DFT results

When AuGa2La (R-3m) (+3% biaxial strain parallel to (0001)) is calculated with AM05, the volume is 21.9 Å3/atom.

When AuGeLu (P63mc) (under uniaxial strain of -1% in the [1-100] direction) is calculated with r2SCAN meta-GGA, the ΔE vs. the undeformed cell is 0.738 meV atom⁻¹ and the uniaxial stress (tension positive) is -1.182 GPa.